1. Sc5BN6 (P2/m, monoclinic): HSE06 theoretical lowest direct band-gap energy E_dir 1.165 eV, orientationally averaged effective hole mass (harmonic average) 0.382 m0
2. CrAl4 (Im-3m, cubic): PBEsol (remark: without LO-TO splitting) maximum zone-center phonon frequency (no LO-TO splitting) 423 1/cm
3. SrThBr6 (R-3, rhombohedral): r2SCAN V/N 38.0 A^3/atom
4. NiCo2SiGe (P-6m2, hexagonal), at a pressure of 12 GPa: MS-B86bl density of states within about 0.2 eV of the Fermi energy 0.806 states/eV per atom